{"formula": "Tl₂SiS₃", "sg": "C2/m", "xc": "DFT-HSE06", "mean distance from the Tl site to its 7 nearest neighbours [Å]": 3.429}
{"formula": "Zn2AuAl", "sg": "P4/mmm", "case": "on the lattice of Ag2AuAl", "xc": "MS1", "remark": "doubtful", "mean Fermi velocity [10⁵ m/s]": 10.58}